DFT results

uncovered (110) face of molybdenum, surface Mo atom (bonded to H and 10 Mo; level with the adsorbate-free surface's top heavy atom; one of 2 alike) beside the adsorbed product of the step EtSH → SEt* + H* (EtSH dissociates at a bond to H), coverage = 0.89/nm2
functional: r2SCAN ΔSCF on r2SCAN+rVV10 geometries
remark: its lab check passed, but had no case like this; the product may have lower forms
core-level Mo 3d5/2 binding energy (from the Fermi level, calibrated to one measured line): 227.75 eV
core-level Mo 3d5/2 binding-energy shift (relative to the substrate's own line): -0.15 eV
initial-state part of the Mo 3d5/2 shift (relative to the substrate's own line): -0.01 eV
final-state (screening) part of the Mo 3d5/2 shift (relative to the substrate's own line): -0.14 eV